tetragonal Ag$_2$Cl$_2$I$_2$Mg [I4/mmm], at a pressure of 1.5 GPa / DD-r2SCANH / calculated bandgap: 3.34 eV
orthorhombic Cs$_3$NbSe$_2$Te$_2$ [Fmm2] / r2SCAN+rVV10+SOC / effective mass of electrons: 0.99 m0
rhombohedral CGe$_6$Si$_3$ [R3m], -2% uniaxial deformation along [0001] / PBEsol / atomic volume: 19.5 Å^3/atom
orthorhombic Cu$_2$GeSSe$_2$ [Cmc2$_1$] / sX-LDA / onset of the high-absorption region (α ≥ 10/μm): 1.726 eV / R(589 nm): 33.51 % / n(589 nm): 3.207 / k at 589 nm: 1.263 / n(193 nm): 2.100 / k at 193 nm: 1.373
tetragonal AlNi$_3$S$_4$ [I$\bar{4}$2m] / PBEsol / heat of formation: -0.57 eV per atom
tetragonal H$_5$InNa$_2$ [P4/mmm] / HSE06 / calculated smallest direct gap: 1.720 eV / m$_h$* (harmonic average over directions): 0.706 m0
trigonal Ba$_2$CoO$_2$S$_2$Zn [P3m1], at the lattice parameters of Sr$_2$CoZnO$_2$S$_2$ / HSE06 / net spin moment: 0.38 μB/atom
monoclinic Hg$_3$MgS$_4$ [C2/m], at the lattice parameters of MgHg$_3$Se$_4$ / SG4 / calculated bandgap: 0.56 eV